Simulation summary

Within PBE+D3(BJ), SnMoSSe₃ [Cm] is found to have a mean spacing of the layers of 5.956 Å.
Within MACE-MPA-0 (machine-learned potential), the point defect Vac_O⁰ in YZnAsO [P4/nmm] (32-atom cell, from the pure elements) is found to have a formation energy of 5.79 eV.
A 2D slab of BiSb₅Se₉ was studied in PBE+D3(BJ) (remark: doubtful: it includes the strain energy of another functional's geometry), where its energy of mixing from Sb2Se3 and Bi2Se3 as such sheets equals -0.068 meV/atom.
A (112̄0) slab of MgMnMo₂N₄ [P3̄m1] (5.7 Å film) was studied in HSE03, where its calculated band gap equals 0.00 eV.